First-principles data

With r²SCAN, we obtain for a pair made of a Cl atom occupying a C lattice site and H in an interstitial position in 4H-carborundum (4H polytype, charge +2, Cs symmetry, local vibrational mode: the 2nd highest of 3, a bend or wag of H across its bond to Si) (remark: the structure may be metastable in r2SCAN) an isotope shift of the harmonic wavenumber (D in place of the defect's H) of -362.6 cm-1 and a harmonic H/D wavenumber ratio (D in place of the defect's H) of 1.349.